Relaxed structures from a DFT study of In on Al's site near the interface of amorphous Al2O3 on bixbyite In2O3(001)

They can include metastable forms and reference structures, such as a clean host or a free molecule. Learned potentials proposed many of the starting structures, and made any amorphous part.

A periodic cell (Al87In97O276), relaxed in HSE06:
460
Lattice="10.1571 10.1571 0 -10.1571 10.1571 0 0 0 26.5713" pbc="T T T"
O -0.569 3.218 0.002
O 1.572 11.296 0.025
O -0.604 13.368 0.008
O -3.643 4.006 0.18
O 1.942 4.494 0.243
O -3.735 14.134 0.197
O 1.934 14.669 0.192
O -6.3 9.473 0.347
O 3.868 9.479 0.367
In -7.498 7.76 0.922
In 2.674 7.776 0.958
In 0.092 15.108 1.045
In -2.273 2.688 1.143
In 0.086 4.955 1.074
In 0.203 9.824 1.095
In -2.307 12.844 1.142
In 0.213 20 1.078
In 2.71 2.797 1.233
In -4.845 5.422 1.214
In -2.562 7.742 1.155
In 7.611 7.761 1.15
In 2.709 12.98 1.209
In 5.353 5.435 1.276
In -4.885 10.72 1.254
In 5.279 10.73 1.264
O -0.843 1.242 2.112
O 1.194 6.425 2.148
O -3.856 9.09 2.141
O 6.313 9.096 2.136
O -0.859 11.391 2.117
O 1.182 16.586 2.131
O -5.972 14.204 2.248
O 4.187 14.2 2.243
O -6.17 6.79 2.305
O 4.005 6.794 2.336
O -8.446 9.164 2.411
O 1.71 9.156 2.432
O -1.402 4.138 2.495
O -3.394 6.325 2.519
O -1.093 8.653 2.486
O -1.417 14.295 2.482
O -3.361 16.505 2.53
O -1.084 18.825 2.476
O -6.504 11.499 2.551
O 3.653 11.51 2.552
O -3.674 11.878 2.643
O 6.495 11.886 2.642
O 1.377 3.628 2.682
O 1.367 13.796 2.661
In 2.648 5.243 3.321
In -2.342 10.277 3.335
In 7.824 10.283 3.333
In 2.644 15.404 3.307
In 0.481 17.914 3.643
In -0.173 2.681 3.69
In -4.649 7.752 3.658
In 0.479 7.755 3.656
In 5.519 7.766 3.67
In -0.179 12.835 3.673
In -5.248 12.838 3.767
In 4.905 12.842 3.764
In -7.495 10.308 3.989
In 2.659 10.32 3.99
In -2.375 5.228 4.054
In -2.361 15.382 4.059
O 1.352 1.702 4.84
O -1.054 6.806 4.808
O -6.152 8.721 4.756
O 4.005 8.73 4.759
O 1.344 11.867 4.839
O -3.716 13.841 4.829
O 6.435 13.841 4.83
O -1.048 16.965 4.806
O 3.657 4.138 4.918
O 1.727 6.359 4.886
O -3.372 9.186 4.859
O 6.79 9.19 4.856
O -1.413 11.432 4.874
O 8.749 11.433 4.87
O 3.649 14.301 4.914
O 1.728 16.516 4.876
O -3.842 6.441 5.236
O 6.321 6.439 5.235
O -8.902 9.11 5.205
O 1.252 9.117 5.215
O -0.956 4.038 5.264
O -6.059 11.489 5.28
O 4.09 11.496 5.282
O -0.948 14.192 5.259
In 0.158 0.497 6.219
In -2.381 2.7 6.225
In 2.69 2.705 6.23
In 0.154 5.587 6.226
In -7.484 7.778 6.213
In -2.404 7.782 6.209
In 2.67 7.784 6.215
In 7.756 7.779 6.206
In -4.925 9.968 6.206
In 5.225 9.97 6.203
In 0.152 10.66 6.224
In -2.377 12.856 6.228
In 2.681 12.868 6.228
In -4.934 15.059 6.24
In 5.215 15.061 6.236
In 0.159 15.743 6.221
O 1.273 4.053 7.209
O -6.061 6.442 7.206
O 4.096 6.442 7.197
O -0.974 9.127 7.184
O -3.812 11.521 7.182
O 6.342 11.521 7.167
O 1.267 14.211 7.223
O -0.971 19.278 7.168
O -6.511 9.205 7.545
O 3.642 9.208 7.545
O -1.035 1.729 7.634
O -3.363 4.129 7.559
O -1.425 6.371 7.554
O 1.337 6.819 7.648
O -3.744 8.76 7.626
O 6.409 8.755 7.615
O -8.437 11.441 7.587
O 1.716 11.446 7.593
O -1.036 11.891 7.646
O -3.353 14.286 7.559
O -1.421 16.522 7.555
O 1.338 16.975 7.644
O -6.126 13.827 7.677
O 4.022 13.828 7.675
In 2.686 5.248 8.432
In -2.397 10.33 8.404
In 7.76 10.322 8.381
In 2.681 15.404 8.437
In -5.292 7.802 8.749
In 4.866 7.793 8.741
In 0.502 2.704 8.758
In -0.202 7.794 8.758
In -4.573 12.869 8.772
In 0.503 12.86 8.776
In 5.573 12.866 8.761
In -0.207 17.942 8.755
In -2.395 5.259 9.086
In -7.472 10.328 9.105
In 2.679 10.331 9.108
In -2.381 15.409 9.093
O -3.743 6.836 9.834
O 6.417 6.83 9.831
O -1.042 3.677 9.854
O 1.333 8.765 9.895
O -1.42 9.227 9.945
O 8.722 9.208 9.918
O -3.352 11.455 9.937
O 6.8 11.451 9.902
O -6.13 11.896 9.926
O 4.022 11.903 9.939
O -1.026 13.831 9.884
O 1.331 18.919 9.882
O 1.712 4.131 9.98
O 3.639 6.39 9.963
O 1.721 14.291 10.004
O 3.634 16.545 9.969
O -3.8 4.075 10.305
O -0.963 6.444 10.318
O -6.064 9.164 10.32
O 4.089 9.157 10.302
O -3.776 14.231 10.302
O -0.958 16.594 10.331
O 1.26 1.365 10.354
O 1.263 11.525 10.373
In -2.365 2.717 11.25
In 2.691 2.69 11.332
In 0.143 4.892 11.286
In -4.922 5.616 11.272
In 5.257 5.615 11.275
In -7.475 7.836 11.298
In -2.415 7.81 11.266
In 2.691 7.83 11.299
In 7.726 7.797 11.278
In 0.139 9.987 11.327
In -4.946 10.714 11.319
In 5.222 10.677 11.277
In -2.357 12.882 11.283
In 0.15 15.052 11.316
In 0.112 20.147 11.284
In 2.683 12.855 11.36
O 6.288 9.136 12.217
O -3.841 9.173 12.223
O -6.023 14.21 12.164
O 4.137 14.211 12.246
O -0.994 1.363 12.324
O 1.244 6.423 12.338
O -0.96 11.527 12.383
O 1.24 16.603 12.354
O -1.377 4.139 12.624
O -3.368 6.389 12.565
O 6.429 11.947 12.568
O -3.724 11.999 12.624
O -3.354 16.52 12.597
O -1.069 18.936 12.63
O 1.363 3.646 12.745
O -6.126 6.904 12.686
O 4.025 6.887 12.685
O -1.031 8.729 12.664
O -8.48 9.2 12.654
O 1.698 9.181 12.678
O -1.378 14.284 12.659
O -6.516 11.487 12.84
O 3.613 11.475 12.838
O 1.393 13.838 12.8
In 2.734 5.283 13.375
In -2.45 10.317 13.436
In 2.745 15.476 13.416
In 7.641 10.29 13.466
In -0.118 2.615 13.832
In 0.428 7.711 13.829
In 4.942 12.821 13.809
In -5.226 12.931 13.849
In 0.374 17.917 13.79
In -4.616 7.817 13.894
In 5.503 7.755 13.925
In -0.154 12.91 13.943
In -2.385 5.282 14.073
In -2.283 15.484 14.161
In -7.572 10.217 14.259
In 2.563 10.239 14.294
O 3.854 4.34 14.807
O -3.034 8.894 14.815
O -3.607 3.674 14.901
O 6.946 8.933 14.877
O 3.972 14.618 14.911
O -1.24 17.151 14.88
O 1.086 1.349 15.046
O -1.161 6.755 14.961
O -5.945 9.105 14.975
O 4.21 9.158 14.961
O 1.085 11.592 15.095
O -3.454 13.767 15.087
O -4.034 6.261 15.233
O 8.707 11.139 15.164
O -1.458 11.346 15.191
O -4.31 11.422 15.165
O 5.986 11.492 15.195
O 6.13 6.182 15.256
O 2.034 6.329 15.253
O 2.087 16.434 15.259
O -1.201 3.572 15.351
O 1.097 8.932 15.444
O -0.821 14.328 15.373
O 1.132 19.025 15.438
Al 7.502 12.41 15.715
Al -4.61 4.76 15.848
Al -2.885 12.21 15.791
Al -2.091 8.013 15.955
Al 7.971 8.074 15.952
Al 4.887 10.41 16.033
Al -0.021 0.145 16.079
Al -5.363 10.37 16.068
Al -0.013 10.378 16.104
O 3.429 11.457 16.198
O 1.578 3.819 16.257
Al 2.987 4.935 16.273
O -6.796 11.366 16.254
Al -4.155 14.934 16.255
O 1.611 14.053 16.429
Al 2.99 15.17 16.362
Al 1.901 2.096 16.702
In -0.255 4.859 16.669
Al 1.657 7.387 16.707
Al 1.668 17.527 16.65
Al 1.959 12.28 16.753
Al 0.052 14.947 16.758
O -1.04 9.132 16.905
O -1.017 19.188 16.916
O -5.551 14.283 17.114
O 4.589 14.32 17.192
O 0.159 16.671 17.232
O 0.074 6.76 17.301
O -2.432 4.914 17.392
O -3.074 7.639 17.356
O 7.029 7.637 17.371
O -2.709 15.072 17.405
O 0.629 1.077 17.512
O -4.494 9.991 17.519
O 0.667 11.271 17.54
O 7.34 12.285 17.51
O 2.796 6.136 17.632
O 5.564 9.955 17.571
O -2.832 12.279 17.557
O 2.979 16.439 17.62
O 1.47 8.619 18.049
O 1.436 18.73 18.003
O 2.431 2.834 18.436
Al -2.662 6.309 18.399
Al -0.335 8.212 18.381
Al -2.149 13.682 18.434
O -0.375 14.138 18.375
Al -2.605 16.514 18.416
Al -0.302 18.302 18.356
Al -2.17 3.49 18.481
Al -4.256 8.424 18.478
O 2.435 12.995 18.519
O -0.408 3.874 18.572
Al 5.838 8.363 18.576
Al -6.001 13.388 18.553
Al 4.161 13.43 18.627
Al -3.626 11.039 18.72
Al 6.528 11.047 18.656
O -5.955 8.228 18.916
O 4.133 8.008 18.972
O -4.196 6.517 19.223
Al -6.361 6.444 19.315
Al -7.555 8.768 19.288
Al -9.404 10.86 19.258
Al 0.775 10.881 19.282
Al 1.112 3.562 19.441
Al 3.342 6.237 19.392
O 6.205 6.651 19.443
Al 2.603 8.742 19.376
O -5.163 11.995 19.366
O 5.016 12.024 19.397
O -1.274 17.133 19.444
O -1.397 7.027 19.471
Al 1.095 13.759 19.475
O 4.297 4.598 19.647
O -3.327 9.446 19.58
O 6.813 9.489 19.574
O -0.43 9.584 19.629
O -0.429 19.7 19.613
O -3.338 3.958 19.691
O -3.224 14.104 19.735
O 4.171 14.785 19.737
O -7.7 10.45 19.755
O 2.474 10.451 19.788
O -2.462 11.635 20.048
O 7.735 11.689 20.005
O 2.217 17.443 20.139
O 0.374 2.131 20.248
O 0.284 12.343 20.205
O 1.928 4.871 20.311
O 2.093 7.332 20.292
Al -4.258 5.336 20.623
Al 8.218 9.879 20.646
O 1.795 14.904 20.624
Al -4.236 15.493 20.601
Al -1.935 9.881 20.675
Al -6.222 11.2 20.77
Al 3.937 11.189 20.788
Al -3.652 12.762 20.935
Al 6.449 12.761 20.899
O 4.265 6.273 21.227
O -5.751 6.419 21.194
Al -1.662 16.988 21.239
Al -1.604 6.83 21.261
Al 3.668 4.275 21.42
Al -0.914 2.288 21.544
O 3.085 12.608 21.531
O -7.064 12.657 21.513
Al 3.608 14.391 21.501
Al 1.563 16.492 21.462
Al -0.847 12.455 21.637
O -2.875 5.731 21.695
Al 1.664 6.189 21.654
O -4.618 11.414 21.739
O 5.544 11.399 21.738
O -2.278 8.417 21.816
O 7.844 8.415 21.783
O -6.431 9.536 21.787
O 3.75 9.497 21.784
O -4.717 14.122 21.791
O 5.416 14.133 21.799
O -2.883 15.867 21.75
O -0.112 6.149 21.991
O 9.127 10.72 22.024
O -0.15 16.358 21.964
O -2.419 2.998 22.073
O -1.003 10.724 22.052
O -2.369 13.154 22.111
Al 3.99 7.727 22.212
Al -6.154 7.772 22.23
O 0.131 3.423 22.483
O 0.209 13.57 22.574
O 2.497 4.689 22.735
Al 1.804 2.878 22.807
O 2.368 17.487 22.764
O 2.394 7.376 22.87
O 1.484 11.099 22.95
O -8.691 11.157 22.949
Al 1.884 12.972 22.92
Al -3.25 4.254 23.082
Al -3.219 14.429 23.09
O 2.77 14.646 23.062
Al 2.933 10.14 23.213
Al -7.236 10.21 23.197
Al 6.919 8.342 23.344
Al -0.018 0.104 23.395
Al -0.211 4.981 23.388
Al -3.223 8.328 23.361
Al -0.004 10.234 23.424
Al -0.191 15.166 23.369
O 5.216 7.748 23.503
O -4.941 7.784 23.531
Al -4.434 11.372 23.488
Al 5.712 11.375 23.484
O 0.115 18.752 23.94
O 0.114 8.576 23.976
O -3.27 10.049 24.001
O 6.882 10.056 23.995
O -1.742 4.706 24.145
O -6.061 11.114 24.13
O 4.096 11.086 24.128
O -1.715 14.9 24.145
O -4.046 5.418 24.168
O -3.99 12.909 24.178
O 6.151 12.913 24.177
O -4.029 15.567 24.19
O -2.205 7.408 24.441
O -2.212 17.607 24.436
O 0.896 16.028 24.503
Al 1.761 17.835 24.491
O 1.634 3.152 24.588
O 0.852 5.883 24.555
Al 1.755 7.709 24.558
O -7.645 9.338 24.615
O 2.501 9.354 24.678
O 1.676 13.179 24.69
O -0.681 1.072 24.781
O -0.675 11.195 24.813
Al -5.311 6.387 24.921
Al 4.827 6.356 24.914
Al 2.398 14.944 25.03
Al 2.32 4.858 25.123
Al -2.664 5.831 25.247
Al -2.65 16.029 25.229
O 4.105 4.59 25.304
Al -0.705 7.785 25.414
Al -2.243 10.504 25.402
Al 7.914 10.533 25.386
O 3.153 16.991 25.389
Al -0.701 17.985 25.395
O 3.136 6.817 25.462
O 4.189 14.788 25.53
Al 0.465 2.257 25.577
Al 0.447 12.372 25.636
Al -4.899 13.428 25.592
Al 5.311 13.42 25.635
Al -6.939 10.622 25.745
Al 3.218 10.635 25.769
O -4.103 6.75 26.299
O 6.032 6.729 26.304
O 0.881 8.076 26.344
O -1.549 9.147 26.337
O 8.619 9.183 26.327
O 0.886 18.248 26.311
O -5.95 12.159 26.442
O 4.223 12.155 26.447
O -1.36 6.348 26.541
O -8.573 11.321 26.521
O -3.223 11.317 26.548
O 6.934 11.345 26.535
O -1.359 16.534 26.523
